{"formula": "bare Pt(111) surface", "case": "C atom (in C11H10Co2O5; bonded to O and Co; C-O 1.14 Å, C-Co 1.75 Å) of the adsorbed product of the step CCTBA → CO* + C11H10Co2O5* (CCTBA dissociates at its Co-C bond), coverage 0.94 × 10¹⁴ cm⁻²", "xc": "RPBE ΔSCF on r2SCAN+rVV10 geometries", "remark": "not checked against measurements; the program warned about the relaxation's electronic state; the product may have lower forms", "core-level C 1s binding-energy shift (relative to C bonded to O and Co in gaseous CCTBA, a mean over 6 such atoms, after adding the adsorbate-free surface's work function) [eV]": -1.77}
{"formula": "molybdenum phosphide", "sg": "P-6m2, no. 187", "case": "diffusion of interstitial germanium", "xc": "PBEsol on r2SCAN geometries", "remark": "not checked against measurements", "migration barrier (within the (001) plane) [eV]": 1.43, "migration barrier (in all three dimensions) [eV]": 1.52, "solution energy at the highest saddle (against bulk Ge) [eV]": 7.16, "energy of the true interstitial above the lowest form, where it takes a host atom's site [eV]": 0.95, "migration barrier as a true interstitial, never resting on a host atom's site [eV]": 0.57}
{"formula": "rearranged form of bare β-Si3N4(0001)", "case": "one impact of a neutral 50 eV Ar atom, incident at 30° from the normal, on a line that passes 0.99 Å from N 1.7 Å below the top and 1.98 Å from Si 1.9 Å below the top, slab at 0 K, depths below the host's highest atom, negative above it", "xc": "r2SCAN molecular dynamics", "remark": "one trajectory, not a mean", "kinetic energy of the slab (at 29.4 fs) [eV]": 12.43, "kinetic energy of the slab (at 30.5 fs) [eV]": 13.49, "kinetic energy of the slab (at 63.5 fs) [eV]": 10.86, "kinetic energy of the slab (at 130.8 fs) [eV]": 11.11, "kinetic energy of the slab (at 176.8 fs) [eV]": 10.07, "kinetic energy of the slab (at 215.7 fs) [eV]": 6.85}
{"formula": "quartz (silica)", "sg": "P3221, no. 154", "case": "magnesium–sulfur defect pair (MgSi–SO), charge +1, spin 1/2, about C1 symmetry, nucleus: O with 1 Si at 1.59 Å and 1 Mg at 1.86 Å, 2.53 Å from the atom with the most spin", "xc": "PBEsol on HSE06 geometries", "remark": "this charge is never the stable one", "isotropic ¹⁷O hyperfine coupling a [MHz]": -39.6, "axial ¹⁷O hyperfine coupling b (A∥ = a + 2b) [MHz]": -22.3, "quadrupole coupling eQVzz/h of ¹⁷O [MHz]": 2.63, "net spin on the atom (in its Voronoi cell) [electrons]": 0.145}
{"formula": "reaction Zr(CH3)Cp2Cl* + H* → ZrCp2Cl* + CH4* on Al-terminated D023-ZrAl3(110)", "xc": "harmonic transition-state theory on RPBE//rev-vdW-DF2", "remark": "a lower minimum lies just before the saddle", "log10 of the forward rate constant in s⁻¹ (200 °C, per site at unit coverages)": 2.1, "log10 of the forward rate constant in s⁻¹ (300 °C, per site at unit coverages)": 3.8, "log10 of the forward rate constant in s⁻¹ (400 °C, per site at unit coverages)": 5.1}
{"formula": "rutile magnesium fluoride", "sg": "P42/mnm, no. 136", "case": "calcium at the magnesium position (CaMg)", "xc": "r2SCAN", "Bader charge of the Ca atom (defect charge 0) [e]": 1.68}
{"formula": "O-site N in amorphous Ga-Zn mixed oxide ([Ga]:[Zn] = 1:2)", "case": "at an O site with original bond lengths of 1.86 and 1.88 Å (Ga–O) and 1.96 Å (Zn–O)", "xc": "HSE06 (relaxed in HSE06)", "remark": "a learned potential made the glass; not checked against measurements, and a related check on crystals missed; one site in one model", "effective correlation energy U [eV]": 0.36}
{"formula": "gaseous V(NEtMe)3", "case": "name: tris(ethylmethylamido)vanadium", "xc": "G0W0@ωB97X-D3(BJ)//ωB97X-D3(BJ)", "remark": "not checked against measurements", "binding energy of occupied level 1 (counted from the highest, with levels of like energy grouped) [eV]": 7.3, "binding energy of occupied level 2 (counted from the highest, with levels of like energy grouped) [eV]": 7.4, "binding energy of occupied level 3 (counted from the highest, with levels of like energy grouped) [eV]": 7.6, "binding energy of occupied level 4 (counted from the highest, with levels of like energy grouped) [eV]": 7.6, "binding energy of occupied level 5 (counted from the highest, with levels of like energy grouped) [eV]": 8.0, "binding energy of occupied level 6 (counted from the highest, with levels of like energy grouped) [eV]": 8.4}
{"formula": "V_S–2F complex near the a-HfO2/monolayer MoS2 interface", "case": "1.5 Å from interface 1 in monolayer MoS2", "xc": "HSE06+D3(BJ)", "remark": "one site in one model", "net spin moment (charge state 0) [μB]": 0.00}
{"formula": "gas-phase reaction MoH2Cp2 + cyclo[NHSiH2NHSiH2] → MoH(cyclo[NSiH2NHSiH2])Cp2 + H2", "case": "second reactant: a molecular model of a silazane ring of two Si; surface modeled: silicon nitride", "xc": "ωB97X-D3(BJ)", "Mo-H distance (reacting bond in the first reactant) [Å]": 1.67, "Mo-H Mayer bond order (reacting bond in the first reactant)": 0.84, "Hirshfeld charge on the Mo in the first reactant [e]": 0.35}
{"formula": "amorphous In-Ga-Zn oxide (In:Ga:Zn = 2:1:3)", "case": "O atom (bonded to 1 In, 1 Ga and 2 Zn at 1.85 to 2.33 Å), defect-free, quenched sample 4", "xc": "r2SCAN with semicore states", "remark": "such values missed their lab check; a learned potential made the glass", "quadrupole coupling C_Q of ¹⁷O [MHz]": 2.23}
{"formula": "amorphous gallium-zinc oxide (1:1 Ga:Zn)", "case": "O atom (bonded to 2 Ga and 2 Zn at 1.92 to 2.35 Å), non-defective cell, melt-quench realization 5", "xc": "LAK on r2SCAN geometries", "remark": "such values missed their lab check; a learned potential made the glass", "quadrupole coupling C_Q of ¹⁷O [MHz]": -2.00}
{"formula": "zinc-blende SiGe", "sg": "F-43m", "case": "B on Si's site next to interstitial O, an ordered alloy, charge -1, C1 but nearly Cs symmetry, local vibrational mode: the 2nd highest of 6, mainly a stretch of Ge-B", "xc": "r2SCAN", "remark": "the structure may be metastable in r2SCAN", "share of the mode's kinetic energy (on the defect's B)": 0.91, "share of the mode's kinetic energy (on a Ge 1.81 Å from the defect's O)": 0.06, "angle of the motion from a ⟨100⟩ direction (for the defect's B) [degrees]": 25}
{"formula": "gas-phase reaction AlMeCl2(PH3) → AlMeCl2 + PH3", "xc": "a collision-limit estimate on CCSD(T)//PBE0-D3(BJ)", "remark": "not checked against measurements", "log10 of an upper bound on the high-pressure rate constant in s⁻¹ (200 °C)": 11.1, "log10 of an upper bound on the high-pressure rate constant in s⁻¹ (300 °C)": 12.2, "log10 of an upper bound on the high-pressure rate constant in s⁻¹ (400 °C)": 13.0}
{"formula": "W diffusion along the Σ3(112)[1-10] symmetric tilt GB in bcc Mo", "xc": "PBEsol", "remark": "the same calculation in r2SCAN missed its lab check", "segregation energy from its most stable site in bulk Mo (negative if bound) [eV]": 0.01}
{"formula": "glassy Ga2O3", "case": "O atom (bonded to 3 Ga; 3.52 Å from the defect) at interstitial H (charge -1; as a hydroxyl; nearest metals Ga at 2.4 Å, Ga at 2.5 Å, Ga at 2.8 Å, Ga at 3.0 Å and Ga at 3.0 Å)", "xc": "HSE06 on r2SCAN geometries", "remark": "such values missed their lab check; a learned potential made the glass; metals trap two of the electrons; includes a lasting rearrangement of the glass; the sign means little, as η is near 1", "quadrupole coupling C_Q of ¹⁷O [MHz]": -5.05}
{"formula": "dinickel silicide", "sg": "Pnma, no. 62", "case": "diffusion of interstitial bromine, Br on the Si site with that atom kicked out in the ground state, along the fastest diffusion direction, [001], HBr and H2 at 1 bar each, assuming a dilute solution and no compound formation", "xc": "RPBE + harmonic transition-state theory on rescaled r2SCAN geometries and vibrations", "remark": "not checked against measurements; the whole cell distorts with the interstitial, so it may depend much on the cell's size; the small cell strains the interstitial, raising its energy; the small cell strains the saddle, raising its energy; the whole cell distorts at a saddle, so it may depend much on the cell's size; one saddle of the network is mostly a move of host atoms, with an assumed prefactor; an unconverged hop may be higher; a lower path may have been missed", "log10 of the permeability in atoms/(m s) (100 °C)": -96.4, "log10 of the permeability in atoms/(m s) (400 °C)": -45.9, "log10 of the permeability in atoms/(m s) (800 °C)": -22.5}
{"formula": "AlSb (F-43m) with Cd replacing 1.56% of the Al atoms (2.7×10²⁰ cm⁻³)", "case": "periodic impurity array (q = 0), undoped r2SCAN+rVV10 latt. params., w/o SOC", "xc": "r2SCAN", "remark": "not checked against measurements", "number of free holes per dopant": 1}
{"formula": "Ru(0001), with a full layer of H in fcc hollows", "case": "Al atom (bonded to C and 2 Cl, and to Ru of the surface) of intact adsorbed AlMeCl2, coverage 0.99 per nm²", "xc": "PBEsol ΔSCF on r2SCAN+rVV10 geometries", "remark": "not checked against measurements", "core-level Al 2p3/2 binding-energy shift (relative to Al bonded to C and 2 Cl in gaseous AlMeCl2, after adding the adsorbate-free surface's work function) [eV]": -3.25}
{"formula": "amorphous In-Ga-Zn oxide (In:Ga:Zn = 4:1:1)", "case": "O atom (neighbours Ga at 1.86 Å (which has 4 O), In at 2.06 Å (6 O), In at 2.17 Å (6 O); 3.73 Å from the defect) at an O vacancy with one H 4.1 Å away (charge -1; as H on metal; the missing O was bonded to 3 In and 1 Ga; the metals nearest to the vacant site are In at 1.6 Å, In at 1.7 Å, In at 2.5 Å, In at 3.3 Å and In at 3.4 Å)", "xc": "HSE06 ΔSCF on r2SCAN geometries", "remark": "not checked against measurements; a learned potential made the glass; it may ionize in a larger cell; metals trap two of the electrons, and in HSE06 such forms are almost never as stable as charge +1; without the cell's charged background, about 0.2 eV higher per unit of positive charge", "core-level O 1s binding-energy shift (relative to its element's mean in the defect-free film) [eV]": -0.43}
{"formula": "F absorbed interstitially just under the (111) surface of Pd", "case": "weakest-bound of 6 F_ads per cell (10.1 nm⁻²) taken to its lowest-energy F_sub site ≤ 2.15 Å deep, the rest remaining F_ads", "xc": "BEEF-vdW on rescaled rev-vdW-DF2 geometries", "remark": "the same calculation in rev-vdW-DF2 missed its lab check on pure metals; a host atom moved far off its site; metastable, as a structure with a displaced host atom lies lower; reference state: metastable, as a structure with a displaced host atom lies lower", "energy relative to F on the surface [eV]": 0.23}
{"formula": "polar orthorhombic Hf0.5Zr0.5O2 (space group 29) with cation-site Y at 12.5% and compensating O vacancies on 3.12% of the O sublattice", "case": "(001) film under +2% biaxial strain, one quasirandom Hf14Zr14Y4O62 supercell, lowest of the unconstrained polarization-reversal paths found, 32 f.u. reversed", "xc": "r2SCAN+rVV10", "volume per cation site (at the transition state) [Å³]": 35.13, "calculated band gap (at the transition state) [eV]": 4.33}
{"formula": "Si dangling-bond site (neighbours: two C, one O) near the SiO2-on-3C-SiC(001) interface", "case": "0.7 Å into the 3C-SiC from interface 1, total charge 0, reaction: Si• + H2 → Si-H + H", "xc": "r2SCAN", "remark": "one path at one site in one model; the same calculation in HSE06 missed its lab check", "forward barrier [eV]": 0.69}
{"formula": "Ni(CH2CHCH2)Cp adsorbed on Ni/Si-terminated NiSi(111) precovered with 1.9 (Cp) per nm²", "case": "1.54 nm² cell", "xc": "rev-vdW-DF2", "remark": "this method missed its lab check on clean surfaces", "formation energy (against Ni(CH2CHCH2)Cp(g)) [eV]": -1.98}
{"formula": "a-InGaZnO (In:Ga:Zn = 2:3:1)", "case": "O atom (bonded to 1 In and 2 Ga; 3.49 Å from the defect) at an O vacancy (charge 0; the missing O was bonded to 1 In and 2 Ga; nearest metals In at 1.6 Å, Ga at 1.8 Å, Ga at 2.1 Å, In at 2.9 Å and In at 3.6 Å)", "xc": "HSE06 on r2SCAN geometries", "remark": "such values missed their lab check; a learned potential made the glass", "quadrupole coupling C_Q of ¹⁷O [MHz]": -3.52}
{"formula": "an O vacancy near the interface of GeO2 on Ge(110)", "case": "5.2 Å into the amorphous GeO2 from interface 1, at a site bonded to 2 Ge", "xc": "r2SCAN", "remark": "one site in one model; shallow levels aren't counted", "stable charge across the gap of Ge [e]": 0.00}
{"formula": "MoSi2", "sg": "I4/mmm", "case": "free-standing 0.59 nm thick (101) film, 6 atomic layers, both faces Si-terminated and cut 0.99 Å above the next Mo layer, with 7.4 N atoms/nm² adsorbed in an ordered layer on the top face, 300 K, current along [010]", "xc": "r2SCAN", "remark": "not checked against measurements; partly reconstructed from the ideal cut; magnetic here, unlike the bulk, perhaps spuriously; functionals differ widely on its moments", "ballistic conductance per width (Fermi level shifted by -0.2 eV) [G₀/nm]": 5.09, "ballistic conductance per width (Fermi level shifted by -0.1 eV) [G₀/nm]": 4.53, "ballistic conductance per width (Fermi level shifted by +0.1 eV) [G₀/nm]": 4.55, "ballistic conductance per width (Fermi level shifted by +0.2 eV) [G₀/nm]": 4.51}
{"formula": "aqueous cleavage of the Zn-O bond of Zn(OH)(H2O)2-OZn(OH)(H2O)2 (a cluster model of an oxide of In, Ga, Zn or Sn, such as IGZO or ITO) by HF2⁻ with NH4⁺", "case": "pathway with the new ligand coordinating to the metal first, 3 additional explicit waters, preformed etchant complex at 1 mol/L", "xc": "LC-ωPBE-D3(BJ)/SMD//B3LYP-D4", "remark": "this method missed its lab check; the change with temperature is unreliable; the metal has fewer neighbors than in many solids, so may react far more easily than its film; the metal may hold too few waters; ωB97M-V's barriers on metals are below measured ones; forms with a further bridge, which can be much lower, were left out", "log10 of the Eyring rate per bond in s⁻¹ (80 °C, 1 mol/L of preassociated etchant)": 2.6}
{"formula": "amorphous In-Zn oxide (In:Zn = 1:5)", "case": "O atom (bonded to 1 In and 3 Zn; 2.66 Å from the defect) at an O vacancy with one H 2.6 Å away (charge +1; as H on metal; the missing O was bonded to 1 In and 3 Zn; the metals nearest to the vacant site are Zn at 2.4 Å, Zn at 2.6 Å, Zn at 2.7 Å, In at 2.9 Å and Zn at 3.1 Å)", "xc": "HSE06 on r2SCAN geometries", "remark": "such values missed their lab check; a learned potential made the glass; includes a lasting rearrangement of the glass", "quadrupole coupling C_Q of ¹⁷O [MHz]": 1.79}
{"formula": "amorphous HfO2 bearing 6.7 OH groups per square nanometer", "case": "Cl atom (in C2H6ClSi; bonded to Si; accepting an H bond from O) of reacted SiMe2Cl2 (split into C2H6ClSi (on O) and Cl (on Hf)), coverage 0.84 × 10¹⁴ cm⁻²", "xc": "r2SCAN ΔSCF on r2SCAN+rVV10 geometries", "remark": "its lab check passed, but had no case like this; one small patch, and a learned potential made the glass; other products may be lower", "core-level Cl 2p3/2 binding energy (from the vacuum level of the adsorbate-free surface, calibrated to one measured line) [eV]": 204.28}
{"formula": "Ta((CH3)3CN)(N(CH3)2)3/SiH3CH3 thermal ALD process for TaSi2 on Si-terminated TaSi2(10-12)", "case": "doses: 10 Pa for 2 s then 100 Pa for 10 s, with 5 s purges", "xc": "a mean-field microkinetic model on r2SCAN+rVV10//rev-vdW-DF2 (worse than guessing on published processes)", "remark": "this model missed its lab check; growth from the precursor alone may be false; the model has no sink for the precursor's carbon, so any that stays limits growth; saturation is unsure, as dense layers rebuild the surface; no growth of TaSi2, with solid TaC favoured; that may be false, as this functional puts deposition too far uphill", "net Si growth per cycle (100 °C) [atoms/nm²]": 0.00, "net Ta growth per cycle (100 °C) [atoms/nm²]": 0.00}
{"formula": "titanium ad-atom on a free-standing TiS3 sheet one layer thick", "xc": "r2SCAN+rVV10 + spin-orbit coupling", "remark": "depends on the cell's size; the same atoms are lower as another defect; such values missed their lab check", "transition level above valence band (+1/0) [eV]": 0.22, "transition level below conduction band (+1/0) [eV]": 0.30, "transition level relative to the vacuum level (+1/0) [eV]": -5.37}